Calculations on C on Si's site next to N on Si's site in diamond cubic Si (space group Fd-3m) (net spin 1 μB at charge 0 and 0 μB at charge -1) with r2SCAN (remark: such barriers missed their lab check, and real ones can be far lower) yield a classical electron-capture energy barrier from the crossing of the configuration-coordinate curves, initial charge 0 of 0.40 eV, a Marcus activation energy for electron capture by the defect in charge state 0 of 0.32 eV and a nonradiative hole capture barrier in the Marcus approximation, charge state -1 before capture of 0.24 eV. Calculations on a vacancy on the zinc sublattice in zinc-blende ZnSe (space group F-43m) (total spin moment of 0 μB in the 0 charge state and 1 μB in the -1 charge state, with a metastable structure in the -1 charge state) with HISS (remark: one vibration describes it poorly; such barriers missed their lab check, and real ones can be far lower) yield a classical electron-capture energy barrier from the crossing of the configuration-coordinate curves, initial charge 0 of 0.00 eV. With DD-r2SCAN, we obtain for a complex of antisite silicon on the nitrogen sublattice and a boron dopant on a silicon site in β-Si3N4 (N site with 3 Si ligands, mean bond length 1.73 Å, net spin moment 0 μB when the charge is 0 and 1 μB when it is -1) (remark: the same atoms are lower as another defect; one charge is never the lowest (negative U); from an extrapolated curve; such barriers missed their lab check, and real ones can be far lower) a classical electron-capture energy barrier from the crossing of the configuration-coordinate curves, initial charge 0 of 0.12 eV. Calculations on a complex of a tungsten dopant on a hafnium site and a silicon dopant on a hafnium site in monoclinic HfO2 (space group P21/c) (total spin moment of 1 μB in the +1 charge state and 2 μB in the 0 charge state, with a metastable structure in the 0 charge state) with r2SCAN (remark: such barriers missed their lab check, and real ones can be far lower) yield a classical electron-capture energy barrier from the crossing of the configuration-coordinate curves, initial charge +1 of 0.05 eV and a Marcus activation energy for electron capture by the defect in charge state +1 of 0.05 eV. With DD-r2SCAN, we obtain for a lanthanum dopant on an aluminum site in alpha-Al2O3 (total spin moment of 2 μB in the +2 charge state and 1 μB in the +1 charge state) (remark: the carrier changes its orbital on the way; from an extrapolated curve; such barriers missed their lab check, and real ones can be far lower) a classical hole trapping barrier from configuration-coordinate potential energy curves, defect charge +1 before capture of 0.00 eV. Calculations on a rhodium dopant on a gallium site in cubic GaP (total spin moment of 1 μB in the +1 charge state and 0 μB in the 0 charge state) with DD-r2SCAN (remark: the spin is unsure; a lower electronic state was found; the carrier changes its orbital on the way; from an extrapolated curve; such barriers missed their lab check, and real ones can be far lower) yield a classical hole trapping barrier from configuration-coordinate potential energy curves, defect charge 0 before capture of 0.14 eV. With r2SCAN, we obtain for a complex of a vacancy on the oxygen sublattice and a carbon dopant on an oxygen site in β-Ga2O3 (O sites with 4 Ga ligands, mean bond length 2.01 Å, and 3 Ga ligands, mean bond length 1.87 Å, net spin moment 1 μB when the charge is +3 and 0 μB when it is +2) (remark: one charge is never the lowest (negative U); the pair isn't bound at some charges; the host also self-traps holes; such barriers missed their lab check, and real ones can be far lower) a classical hole trapping barrier from configuration-coordinate potential energy curves, defect charge +2 before capture of 0.12 eV. Calculations on a complex of a vacancy on the indium sublattice and a magnesium dopant on an indium site in bixbyite In2O3 (space group Ia-3) (In sites with 6 O ligands, mean bond length 2.18 Å, and 6 O ligands, mean bond length 2.19 Å, net spin moment 2 μB when the charge is 0 and 1 μB when it is -1) with HSE06 (remark: the carrier changes its orbital on the way; one vibration describes it poorly; the host also self-traps holes; from an extrapolated curve; such barriers missed their lab check, and real ones can be far lower) yield a classical hole trapping barrier from configuration-coordinate potential energy curves, defect charge -1 before capture of 0.00 eV and a nonradiative hole capture barrier in the Marcus approximation, charge state -1 before capture of 0.00 eV. Calculations on a rhenium dopant on a tin site in rutile SnO2 (total spin moment of 2 μB in the +1 charge state and 3 μB in the 0 charge state) with HSE06 (remark: such barriers missed their lab check, and real ones can be far lower) yield a classical electron-capture energy barrier from the crossing of the configuration-coordinate curves, initial charge +1 of 0.08 eV, a Marcus activation energy for electron capture by the defect in charge state +1 of 0.08 eV and a nonradiative hole capture barrier in the Marcus approximation, charge state 0 before capture of 0.70 eV. With DD-r2SCAN, we obtain for a complex of a vacancy on the oxygen sublattice and a magnesium dopant on a hafnium site in HfZrO4 (hafnium zirconium oxide) (space group Pc) (O site, CN = 2 Hf + 1 Zr, ⟨d⟩ = 2.11 Å, M = 0 μB (q = +2) and 1 μB (q = +1)) (remark: one charge is never the lowest (negative U); one vibration describes it poorly; the host also self-traps holes; such barriers missed their lab check, and real ones can be far lower) a classical hole trapping barrier from configuration-coordinate potential energy curves, defect charge +1 before capture of 0.57 eV. With DD-r2SCAN, we obtain for an yttrium dopant on a calcium site in cubic CaF2 (total spin moment of 1 μB in the 0 charge state and 0 μB in the -1 charge state, with a metastable structure in the -1 charge state) (remark: one charge is never the lowest (negative U); such barriers missed their lab check, and real ones can be far lower) a classical electron-capture energy barrier from the crossing of the configuration-coordinate curves, initial charge 0 of 0.14 eV. Calculations on a complex of an oxygen interstitial and substitutional nitrogen in diamond-cubic Ge (space group Fd-3m) (total spin moment of 0 μB in the +1 charge state and 1 μB in the 0 charge state) with HSE06 (remark: such barriers missed their lab check, and real ones can be far lower) yield a classical hole trapping barrier from configuration-coordinate potential energy curves, defect charge 0 before capture of 0.04 eV.